Within r2SCAN meta-GGA, CaZrAs2 (#166) is found to have a density of 5.05 g cm⁻³, an energy above the lowest-energy combination of other phases of -97 meV per atom, a cohesion energy of 4.79 eV/atom and a DOS at the Fermi level of 0.12 per eV per atom.
Within r2SCAN meta-GGA, Ta4VSi3 (#140) is found to have a density of 11.78 g cm⁻³, a cohesion energy of 6.96 eV/atom and a DOS at the Fermi level of 0.421 per eV per atom.